Calculated properties

Compound & Space group & System & Method & Remark & Result \\
\hline
Si & - & zinc–arsenic defect pair (Zn(Si)–As(Si)), defect charge +1, total spin 1, approximate point group C3v & PBEsol on HSE06 geometries & the ground state is unsure; probably depends on the cell's size & net spin on all the As atoms 0.01 electrons; net spin on all the Si atoms 1.84 electrons; net spin on all the Zn atoms 0.15 electrons \\
gas-phase ion-pair formation e⁻ + Al(SiMe3)Cl2 → AlCl2⁻ + SiMe3⁺ + e⁻ & - & - & ωB97M-V//ωB97X-D3(BJ) & not checked against measurements & thermochemical threshold energy at 0 K 6.80 eV \\
bare Rh(111) slab & - & surface Rh atom (bonded to 9 Rh, and to N and Ta of the adsorbate; 0.3 Å above the adsorbate-free surface's top heavy atom) beside intact adsorbed Ta(NMe2)5, adsorbate coverage of 1.01 per nm² & r2SCAN ΔSCF on r2SCAN+rVV10 geometries & its lab check passed, but had no case like this; at best metastable, as a reacted form is lower & core-level Rh 3d5/2 binding energy (from the Fermi level, calibrated to one measured line) 307.25 eV; core-level Rh 3d5/2 binding-energy shift (relative to the substrate's own line) 0.03 eV; initial-state part of the Rh 3d5/2 shift (relative to the substrate's own line) -0.19 eV; final-state (screening) part of the Rh 3d5/2 shift (relative to the substrate's own line) 0.22 eV \\
the reaction SiH2N(C(CH3)(NCH3))(CH3)* → Me-amd* + SiH2* on Ru(10-15) & - & Me-amd: N,N'-dimethylacetamidinate & rev-vdW-DF2 & further bonds break past the saddle & N-Si distance in the transition state (breaking bond) 2.31 Å; magnitude of the transition state's imaginary frequency (rigid slab) 145 cm-1; net Bader charge on the adsorbate in the transition state -0.03 e; zero-point correction to the forward barrier -0.06 eV \\
hydroxylated (0001) surface of α-Al2O3 with a bridging OH density of 15.3 nm⁻² & - & C atom (bonded to 2 H, C and Zn; one of 2 alike) of intact adsorbed ZnEt2, adsorbate coverage of 0.73 per nm² & HSE06 ΔSCF on r2SCAN+rVV10 geometries & not checked against measurements & core-level C 1s binding-energy shift (relative to C bonded to 2 H, C and Zn in gaseous ZnEt2) -1.59 eV \\
alpha-quartz SiO2 & P3221 & hydrogen–magnesium defect pair (H(i)–Mg(Si)), net magnetization 1 μB (q = 0), 0 μB (q = -1) & DD-r2SCAN & such values missed their lab check & emission width at 0 K (electron capture at charge 0) 0.67 eV; emission width at 0 K (hole capture at charge -1) 0.62 eV \\
otherwise clean silicon (001)-(2×1) surface & - & reaction H* + H* → H2(g) (recombinative desorption) at facing atoms of two dimer rows (Ge-H and Ge-H), 2.36 nm² slab cell & r2SCAN+rVV10 & a bare dimer is flat rather than buckled in some state; a state with two lone dangling bonds may have a lower, spin-polarized form & zero-point correction to the reaction energy (to the separated products) -0.14 eV \\
gas-phase ligand-exchange reaction SiF4 + Al(CH3)2Cl → SiClF3 + Al(CH3)2F & - & - & ωB97M-V//ωB97X-D3(BJ) & - & Eckart tunneling factor at the highest transition state (100 °C) 1; Eckart tunneling factor at the highest transition state (200 °C) 1; Eckart tunneling factor at the highest transition state (300 °C) 1; Eckart tunneling factor at the highest transition state (400 °C) 1 \\
cubic CuPd & Pm-3m & glide by [001] on the (110) slip plane & PBEsol on r2SCAN geometries & not checked against measurements & unstable stacking fault energy (relaxed only along the normal) 1067 mJ/m² \\
β-Si3N4(0001) with 6.0 NH2 and 6.0 NH per nm² & - & band of the symmetric N-H stretch of weakly hydrogen-bonded NH2 bonded to Hf and Si (one mode per cell) at the reacting site before the step N-HfCl3* + NH3 → N-HfCl2(NH2)* + HCl (earlier: HfCl4 binds at N-H and loses Cl as HCl), 1.5 nm² cell & DFT (PBEsol) & - & mean length of the stretching bonds 1.027 Å \\
the gas-phase dissociative electron attachment e⁻ + TiCl(OH)3 → Ti(OH)3⁻ + Cl & - & - & ωB97M-V//ωB97X-D3(BJ) & not checked against measurements & thermochemical threshold energy at 0 K 3.88 eV \\
CH3NCCH2 + O → CH2CNCH2 + OH reaction with all species adsorbed on Cu(111) & - & - & rev-vdW-DF2 & not checked against measurements & reaction energy (each species adsorbed separately) -0.24 eV \\
CoSi2 & Fm-3m & randomly placed Si vacancies, 5.8 per 100 lattice sites, or 9% of the Si sites & r2SCAN on PBEsol geometries & - & rough share of the projected density of states at the Fermi level (on Co) 81 %; rough share of the projected density of states at the Fermi level (on Si) 19 % \\
amorphous InGaZnO4 & - & O atom (bonded to 1 In, 1 Ga and 1 Zn at 1.89 to 2.18 Å), melt-quench model no. 5, without defects & LAK on r2SCAN geometries & such values missed their lab check; a learned potential made the glass & quadrupole coupling C_Q of ¹⁷O 3.40 MHz \\
amorphous In-Ga-Zn oxide (In:Ga:Zn = 1:1:4) & - & O atom (bonded to 1 In, 1 Ga and 1 Zn at 1.88 to 2.06 Å), defect-free, quenched sample 1 & LAK on r2SCAN geometries & such values missed their lab check; a learned potential made the glass & quadrupole coupling C_Q of ¹⁷O 4.56 MHz \\
monoclinic HfO2 & P21/c & interstitial O, net spin 1 μB at charge -1 and 0 μB at charge -2 & DD-r2SCAN & one charge is never the lowest (negative U); the host also self-traps holes; from an extrapolated curve; such barriers missed their lab check, and real ones can be far lower & classical capture barrier from the configuration-coordinate curves (hole capture at charge -2) 0.19 eV \\